Calculated properties

Q: What does r2SCAN ΔSCF on r2SCAN+rVV10 geometries give for a surface Si atom (bonded to 3 Si, and to Ga of the adsorbate; level with the adsorbate-free surface's top heavy atom) beside the adsorbed product of the step Si-H* + GaMe3 → Si-GaMe2* + CH4 on H-terminated Si(100)-(2×1) (one H per dimer atom) (coverage 0.85 per nm²) (remark: its lab check passed, but had no case like this; the product may have lower forms)?
A: The binding energy Eb of the silicon 2p3/2 level with respect to the vacuum level of the surface without adsorbates (calibrated to one measured line) is 103.71 eV, the XPS chemical shift of Si 2p3/2 from the substrate component is -0.14 eV, the initial-state term of ΔEB(Si 2p3/2) relative to the substrate line is -0.21 eV and the screening component of the substrate-referenced silicon 2p3/2 binding-energy shift is 0.07 eV.